Simulation summary

Formula & Case & Theory & Remark & Base-10 logarithm of the per-site net rate in s⁻¹ at 150 °C, assuming no competing reactions & Base-10 logarithm of the per-site net rate in s⁻¹ at 250 °C, assuming no competing reactions & Base-10 logarithm of the per-site net rate in s⁻¹ at 350 °C, assuming no competing reactions \\
\hline
non-crystalline SiO2 with 4.1 surface OH groups per square nanometer & reaction Ru(dmbd)(CO)3 → Ru(dmbd)(CO)2* + CO (Ru(dmbd)(CO)3 = tricarbonyl(2,3-dimethylbutadiene)ruthenium) at a full inhibitor layer of butylphosphonic acid (bound by BuPO3H2 + OH* → PC4H10O3* + H2O; 3.4 per nm²), less one molecule per cell,, 10 Pa gas pressure, 1.45 nm² cell & transition-state theory on ωB97M-V//r2SCAN+rVV10 & not checked against measurements; a spectator ligand has slipped on or left its metal; from a constrained structure, not a true saddle; one patch of a glass that a learned potential made; the constraint may raise the top; the slab has a lower form; the true top may be higher; with estimated vibrations & -22.2 & -18.1 & -15.3 \\